Computed values

1. AlNi2Ca (R-3m, rhombohedral), using the CaNi2Ga cell parameters: r2SCAN resistivity times mean free path, ρλ (in the basal plane) 7.701 10⁻¹⁶ Ω m², resistivity times mean free path, ρλ (along c) 33.49 10⁻¹⁶ Ω m²
2. Al2NbMo (P4/mmm, tetragonal): r2SCAN resistivity times mean free path, ρλ (in the basal plane) 7.672 10⁻¹⁶ Ω m², resistivity times mean free path, ρλ (along c) 8.800 10⁻¹⁶ Ω m²
3. Cu2HfZr3 (P4/mmm, tetragonal): PBEsol resistivity times mean free path, ρλ (in the basal plane) 11.33 10⁻¹⁶ Ω m², resistivity times mean free path, ρλ (along c) 23.05 10⁻¹⁶ Ω m², Poisson's ratio (Hill average) 0.356, longitudinal speed of sound in a polycrystal 4.405 km/s, transverse speed of sound in a polycrystal 2.081 km/s, elastic Debye temperature 263.9 K
4. AuAgLaMg (R3m, rhombohedral): r2SCAN resistivity times mean free path, ρλ (in the basal plane) 10.19 10⁻¹⁶ Ω m²
5. V (Im-3m, cubic), ε = +1.5% along [111], all other strain components zero: TASK resistivity times mean free path, ρλ (in the basal plane) 3.629 10⁻¹⁶ Ω m², resistivity times mean free path, ρλ (along c) 3.503 10⁻¹⁶ Ω m²
6. NiIr (R-3m, rhombohedral): r2SCAN resistivity times mean free path, ρλ (in the basal plane) 4.536 10⁻¹⁶ Ω m², resistivity times mean free path, ρλ (along c) 3.917 10⁻¹⁶ Ω m²
7. CuAg4Si (P4/mmm, tetragonal): PBEsol resistivity times mean free path, ρλ (in the basal plane) 10.16 10⁻¹⁶ Ω m², resistivity times mean free path, ρλ (along c) 11.50 10⁻¹⁶ Ω m², Poisson's ratio (Hill average) 0.436, longitudinal speed of sound in a polycrystal 3.764 km/s, transverse speed of sound in a polycrystal 1.266 km/s, elastic Debye temperature 165.3 K
8. ZnIrSr (P-6m2, hexagonal): r2SCAN resistivity times mean free path, ρλ (in the basal plane) 14.24 10⁻¹⁶ Ω m², resistivity times mean free path, ρλ (along c) 44.75 10⁻¹⁶ Ω m²
9. LiSrBa (I4mm, tetragonal): PBEsol resistivity times mean free path, ρλ (in the basal plane) 19.34 10⁻¹⁶ Ω m², resistivity times mean free path, ρλ (along c) 38.63 10⁻¹⁶ Ω m², Poisson's ratio (Hill average) 0.227, longitudinal speed of sound in a polycrystal 2.652 km/s, transverse speed of sound in a polycrystal 1.576 km/s, elastic Debye temperature 147.2 K
10. PtSrAs (P-6m2, hexagonal): r2SCAN resistivity times mean free path, ρλ (in the basal plane) 11.51 10⁻¹⁶ Ω m², resistivity times mean free path, ρλ (along c) 42.81 10⁻¹⁶ Ω m², energy relative to the P63/mmc structure -4.26 meV/atom
11. NbHf2Si (P4/mmm, tetragonal), using the Hf2NbGa cell parameters: PBEsol resistivity times mean free path, ρλ (in the basal plane) 10.00 10⁻¹⁶ Ω m²
12. InY2Se (R-3m, rhombohedral): r2SCAN resistivity times mean free path, ρλ (in the basal plane) 21.65 10⁻¹⁶ Ω m², resistivity times mean free path, ρλ (along c) 23.57 10⁻¹⁶ Ω m²
13. ZnIn (P63/mmc): PBEsol resistivity times mean free path, ρλ (in the basal plane) 9.482 10⁻¹⁶ Ω m², resistivity times mean free path, ρλ (along c) 10.11 10⁻¹⁶ Ω m²
14. fcc Ir (Fm-3m, cubic), (111) in-plane biaxial strain of +1.6%: LDA resistivity times mean free path, ρλ (in the basal plane) 3.687 10⁻¹⁶ Ω m², resistivity times mean free path, ρλ (along c) 3.877 10⁻¹⁶ Ω m², energy relative to the unstrained cell 18.24 meV/atom, mean in-plane stress, positive in tension 12.27 GPa
15. ZnAuPt (I4mm, tetragonal): r2SCAN resistivity times mean free path, ρλ (in the basal plane) 10.26 10⁻¹⁶ Ω m², resistivity times mean free path, ρλ (along c) 10.20 10⁻¹⁶ Ω m²
16. AgPtMg2 (P4/mmm, tetragonal): r2SCAN resistivity times mean free path, ρλ (in the basal plane) 9.620 10⁻¹⁶ Ω m², resistivity times mean free path, ρλ (along c) 9.747 10⁻¹⁶ Ω m²
17. Zn2Pt2Ba (I4/mmm, tetragonal): PBEsol resistivity times mean free path, ρλ (in the basal plane) 16.20 10⁻¹⁶ Ω m², resistivity times mean free path, ρλ (along c) 16.53 10⁻¹⁶ Ω m², Poisson's ratio (Hill average) 0.372, longitudinal speed of sound in a polycrystal 3.463 km/s, transverse speed of sound in a polycrystal 1.561 km/s, elastic Debye temperature 192.0 K
18. Pd2PtSc (P4/mmm, tetragonal): r2SCAN resistivity times mean free path, ρλ (in the basal plane) 13.40 10⁻¹⁶ Ω m², resistivity times mean free path, ρλ (along c) 8.998 10⁻¹⁶ Ω m²
19. Sc2BaO2 (I4/mmm, tetragonal): PBEsol resistivity times mean free path, ρλ (in the basal plane) 47.24 10⁻¹⁶ Ω m², resistivity times mean free path, ρλ (along c) 35.81 10⁻¹⁶ Ω m², Poisson's ratio (Hill average) 0.253, longitudinal speed of sound in a polycrystal 4.307 km/s, transverse speed of sound in a polycrystal 2.475 km/s, elastic Debye temperature 285.3 K
20. Zn2CuRu (P4/mmm, tetragonal): r2SCAN resistivity times mean free path, ρλ (in the basal plane) 10.56 10⁻¹⁶ Ω m², resistivity times mean free path, ρλ (along c) 17.25 10⁻¹⁶ Ω m²
21. SnAu2Sc (P4/mmm, tetragonal): r2SCAN resistivity times mean free path, ρλ (in the basal plane) 13.23 10⁻¹⁶ Ω m², resistivity times mean free path, ρλ (along c) 6.398 10⁻¹⁶ Ω m²
22. MoN (R3m): PBEsol resistivity times mean free path, ρλ (in the basal plane) 5.139 10⁻¹⁶ Ω m², resistivity times mean free path, ρλ (along c) 39.52 10⁻¹⁶ Ω m²
23. Ir2VNb (P4/mmm, tetragonal): r2SCAN resistivity times mean free path, ρλ (in the basal plane) 5.567 10⁻¹⁶ Ω m², resistivity times mean free path, ρλ (along c) 18.50 10⁻¹⁶ Ω m²
24. RuNiLaGe2 (I-4m2, tetragonal): PBEsol resistivity times mean free path, ρλ (in the basal plane) 21.17 10⁻¹⁶ Ω m², resistivity times mean free path, ρλ (along c) 9.863 10⁻¹⁶ Ω m², Poisson's ratio (Hill average) 0.277, longitudinal speed of sound in a polycrystal 5.037 km/s, transverse speed of sound in a polycrystal 2.796 km/s, elastic Debye temperature 356.4 K